Simulation summary

* ordered W₀.₇₅Mo₀.₂₅Si₂ in Immm, No. 71, (010) slab, 11.8 Å slab: vdW-DF-cx (remark: doubtful: it includes the strain energy of another functional's geometry) surface energy 2.9 J/m²
* InAgNi in P3m1, No. 156, (112̄0) slab, 8.9 Å slab: r²SCAN surface energy 0.9 J/m²
* AlNi in C2/m, No. 12, (100) slab, 16.0 Å slab: vdW-DF-C09 (remark: doubtful: it includes the strain energy of another functional's geometry) surface energy 2.4 J/m²
* Mo₃TiN₂ in Imm2, No. 44, (100) slab, 4.2 Å slab: GGA-PBE surface energy 2.0 J/m²
* PdTiSi₂ in P2₁/m, No. 11, (010) slab, 7.0 Å slab: PET-MAD-S 1.6 (machine-learned potential) surface energy 1.3 J/m²
* Pd in Fm-3m, (111) surface, 13.4 Å film: GGA-PBEsol surface energy 1.7 J/m² [measured: Pd (fcc, Fm-3m): mean surface energy 2.1 J/m²]
* SrKCO₃F in P6̄m2, No. 187, (112̄0) slab, 5.2 Å slab: SevenNet-l3i5+D3(BJ) (machine-learned potential) surface energy 0.6 J/m²
* C40 WSi₂, (112̄0) slab, 5.3 Å slab: PET-MAD-S 1.6 (machine-learned potential) surface energy 2.3 J/m²
* TaAlO₄ in C2/m, No. 12, (100) slab, 17.4 Å slab: SevenNet-0 (machine-learned potential) surface energy 1.4 J/m²
* Al₅In₂ in R3̄m, No. 166, (112̄0) slab, 6.2 Å slab: optB88-vdW (remark: doubtful: it includes the strain energy of another functional's geometry) surface energy 0.6 J/m²
* ordered Ga₀.₅Al₀.₅N in P4̄m2, No. 115, (100) slab, 4.7 Å slab: DFT-LDA (remark: doubtful: it includes the strain energy of another functional's geometry) surface energy 2.4 J/m²
* Al2NP in P3m1, (11-20) surface, 8.7 Å film: GGA-PBEsol (remark: doubtful: it includes the strain energy of another functional's geometry) surface energy 0.4 J/m²
* CuCdGe in Ima2, No. 46, (010) slab, 12.7 Å slab: GGA-PBE (remark: doubtful: it includes the strain energy of another functional's geometry) surface energy 0.4 J/m²
* ordered NbAs₀.₅P₀.₅ in Imm2, No. 44, (010) slab, 6.9 Å slab: GGA-PBEsol (remark: doubtful: it includes the strain energy of another functional's geometry) surface energy 2.6 J/m²
* PtNiGe2 in Pmn21, (100) surface, 5.3 Å film: MACE-MPA-0 (machine-learned potential) surface energy 1.2 J/m²
* MgTe in F4̄3m, No. 216, (110) slab, 6.9 Å slab: PET-OMAD-S+D3(BJ) (machine-learned potential) surface energy 0.6 J/m²
* B₂NP in R3m, No. 160, (112̄0) slab, 7.2 Å slab: PW91 (remark: doubtful: it includes the strain energy of another functional's geometry) surface energy 0.5 J/m²
* Pd₂CaAs₂ in I4/mmm, No. 139, (100) slab, 8.6 Å slab: WC (remark: doubtful: it includes the strain energy of another functional's geometry) surface energy 0.9 J/m²
* double perovskite TaYBa₂O₆ in Fm3̄m, No. 225, (110) slab, 9.0 Å slab: GGA-PBE surface energy 1.3 J/m²
* Al₂CuCo in Pmc2₁, No. 26, (010) slab, 10.2 Å slab: GGA-PBE surface energy 1.6 J/m²
* Heusler SnAg₂Li, (110) slab, 4.6 Å slab: GGA-PBEsol surface energy 0.7 J/m²
* Ti₄C₃N in R3̄m, No. 166, (112̄0) slab, 6.0 Å slab: r²SCAN (remark: doubtful: it includes the strain energy of another functional's geometry) surface energy 3.6 J/m²
* Al₄Ni₃ in C2/m, No. 12, (001) slab, 4.5 Å slab: DFT-LDA (remark: doubtful: it includes the strain energy of another functional's geometry) surface energy 1.9 J/m²
* MoLiC₂ in R3̄m, No. 166, (112̄0) slab, 6.1 Å slab: PET-OMAD-S (machine-learned potential) surface energy 1.3 J/m²